PBEsol gives InScSe3 (P63/mmc) a shear modulus (Hill average) of 14.01 GPa, a Young's modulus (Hill average) of 39.07 GPa, an elastic constant C11 of 82.90 GPa, an elastic constant C12 of 74.50 GPa, an elastic constant C13 of 29.78 GPa and an elastic constant C33 of 117.7 GPa.
LDA predicts that Al<sub>3</sub>As<sub>2</sub>Sb (Imm2, #44) (+2.25% [100]/[001] shear strain) has an electron effective mass of 0.33 m_e.
r²SCAN+rVV10 gives In<sub>2</sub>AlN<sub>3</sub> (P3m1, #156) a volume of 13.7 Å³/atom.
PBE predicts that Zr<sub>2</sub>CN (P4/mmm, #123) has a density of states within about 0.4 eV of the Fermi level of 0.252 states/eV per atom and an energy relative to the R-3m order of -1.364 meV/atom.
rigid-ion Morse (force field) predicts that ordered Sn<sub>0.75</sub>Si<sub>0.25</sub>O<sub>2</sub> (Immm, #71) ((001) biaxial strain, ε = +0.75%) has a volume of 11.2 Å³/atom.
PBEsol gives ordered GaP<sub>0.5</sub>As<sub>0.25</sub>Sb<sub>0.25</sub> (I-4, #82) ((110) biaxial strain, ε = +0.8%) a volume of 22.9 Å³/atom.
r2SCAN gives Ti<sub>6</sub>FeTeS (P-6, #174) a density of 5.868 g/cm³, a mean distance to the nearest neighbour of 2.507 Å, a lattice constant a of 7.039 Å, a lattice constant c of 3.316 Å and a mean distance from the Ti site to its 2 nearest neighbours of 2.475 Å.
HSE03 gives cubic vanadium monoxide a largest spin moment on one atom of 2.527 μB.
PBE gives ordered Ga<sub>0.5</sub>Al<sub>1.5</sub>S<sub>3</sub> (R3, #146) a formation energy of -0.89 eV/atom.
HSEsol predicts that a sheet of Bi<sub>2</sub>Te<sub>3</sub> (bismuth telluride) has an electron affinity of 4.60 eV.
PBEsol gives ZrVAl6 (P4/mmm) (+2.25% shear strain between [110] and [001]) a mean distance to the nearest neighbour of 2.735 Å, a shortest distance from Zr to its first shell of neighbours of 2.845 Å and a longest distance from Zr to its first shell of neighbours of 2.919 Å.
SevenNet-l3i5 (machine-learned potential) predicts that ScYAl<sub>2</sub>O<sub>6</sub> (P-3m1, #164) has a volume of 11.3 Å³/atom.